DFT results

compound; symmetry; method; result; lab value
orthorhombic CuSrSbS3; Pmn2_1; r2SCAN+rVV10; "elastic shear modulus 19 GPa; modulus of elasticity 49 GPa"; -
Ti13Ta2NbN16; P4/mmm; r2SCAN; magnetic moment per atom 0.00 μB per atom; -
rhombohedral lead hafnium oxide (PbHfO3); R-3; r2SCAN; bulk modulus K 36 GPa; PbHfO3 (orthorhombic perovskite, Pbam): bulk modulus = 142 GPa
PbS; P63/mmc; rev-vdW-DF2; "area-averaged γ of the equilibrium crystal shape (ECS) 0.42 J m⁻²; percentage area of the main crystallographic form in the equilibrium habit 52 %; flatness of the Wulff construction 1; elongation of the equilibrium crystal shape 1.06; equilibrium morphology sphericity 0.96; formation energy E_f of 5 nm NPs -0.479 eV per atom"; -